Simulation summary

When a sheet of MgP2SnS6 (+0.8% biaxial strain in its plane) is calculated with r²SCAN, the mean electron mass is 0.68 m_e. When a free-standing 2D crystal of tungsten molybdenum selenide WMoSe4 (ε_biax = +1% in plane) is calculated with GGA-PBEsol (remark: doubtful), the mean electron mass is 0.42 m_e. When SbFeO2F2 (C2/c) (+2% equibiaxial strain in (100), other strain components zero) is calculated with GGA-PBEsol (remark: doubtful), the mean electron mass is 7.30 m_e. When HfWO5 (Pmn21) (at 8 GPa) is calculated with GGA-PBE, the mean electron mass is 0.67 m_e. When ferroelectric lithium metaniobate (R3c) ([1-100] axis strained uniaxially by -2%) is calculated with r2SCAN+D3(BJ) (remark: doubtful), the mean electron mass is 1.41 m_e. We ran GGA-PBE on Ge2Sn3SiN8 (Pm) (-1.5% biaxial strain in the (100) plane) and found that its mean electron mass is 0.20 m_e. When Ba4Hf2ZrTiO12 (I4mm) is calculated with revPBE, the mean electron mass is 0.77 m_e. We ran LDA on Ge8SSe3Te4 (Pm) ([010] axis strained by +2.4%, remaining dimensions unchanged) and found that its mean electron mass is 0.30 m_e. We ran r²SCAN on hafnium zirconate (HfZrO4) (Pc) (-1% (001) biaxial strain) (remark: doubtful) and found that its mean electron mass is 2.06 m_e. When AlB2N3 (Cmc21) (under 8 GPa) is calculated with GLLB-SC, the mean electron mass is 0.88 m_e. When a sheet of As2Sb2S3Te2Se is calculated with AM05, the mean electron mass is 0.27 m_e. We ran WC on Sr2ScNbO6 (Amm2) (-1.5% biaxial strain in the (010) plane) and found that its mean electron mass is 0.69 m_e. When α-zirconium nitride iodide (Pmmn) is calculated with r²SCAN, the mean electron mass is 0.45 m_e. When MgCd3S2Se2 (P3m1) is calculated with r²SCAN, the mean electron mass is 0.16 m_e. We ran GGA-PBE on monoclinic indium digermanate (under 12 GPa) and found that its mean electron mass is 0.26 m_e. We ran GGA-PBE on Pb2HfTiO6 (Pmm2) (remark: doubtful) and found that its mean electron mass is 1.12 m_e. We ran LDA on MoSeS (P-3m1) (+1.6% biaxial strain in the (0001) plane, other dimensions held) (remark: doubtful: the gap is so narrow that the bands may be inverted) and found that its mean electron mass is 0.57 m_e. When Sr2PdTeO6 (I4/m) is calculated with GGA-PBEsol, the mean electron mass is 1.32 m_e. When ScB5N6 (Cm) is calculated with LDA (remark: doubtful), the mean electron mass is 1.16 m_e. We ran LDA on the tantalum niobium nitride TaNb5N6 (Cm) (remark: doubtful: the gap is so narrow that the bands may be inverted) and found that its mean electron mass is 0.46 m_e. We ran r²SCAN on Mg2GeSiO6 (Cc) (+3.6% uniaxial strain along [010]) and found that its mean electron mass is 0.46 m_e. When the aluminum lead tantalum oxide AlPb2TaO6 (Fm-3m) is calculated with GGA-PBEsol, the mean electron mass is 0.26 m_e. We ran GGA-PBE on the hafnium zirconium selenide HfZr3Se8 (P1) and found that its mean electron mass is 0.70 m_e. When GeSi2O6 (C2) ([001] axis strained uniaxially by +2%) is calculated with GGA-PBEsol, the mean electron mass is 0.53 m_e. When the potassium yttrium palladium oxide KYPdO3 (Imm2) is calculated with r²SCAN, the mean electron mass is 0.51 m_e. When indium orthoniobate (InNbO4) (P-4m2) (under 2 GPa) is calculated with GGA-PBE, the mean electron mass is 0.68 m_e. We ran GGA-PBE on the cesium cadmium chloride Cs3CdCl5 (I4/mcm) (in the Cs3ZnCl5 lattice) and found that its mean electron mass is 0.53 m_e. When the rubidium gallium hydride RbGaH4 (I-4m2) (+4.5% [001]/[110] shear strain) is calculated with LDA, the mean electron mass is 0.35 m_e. When the lead zirconium tin selenide Pb2ZrSnSe6 (Cm) (+2.25% [100]/[010] shear strain) is calculated with GGA-PBE, the mean electron mass is 0.59 m_e. We ran GGA-PBEsol on GaAl2B2N5 (R3m) and found that its mean electron mass is 0.40 m_e. We ran GLLB-SC on barium zinc tungstate (Ba2ZnWO6) (Fm-3m) ([110] axis strained uniaxially by -1.2%) (remark: doubtful) and found that its mean electron mass is 2.03 m_e. We ran GGA-PBEsol on GeSiO4 (P21) ([001] axis strained uniaxially by +1.6%) and found that its mean electron mass is 0.57 m_e.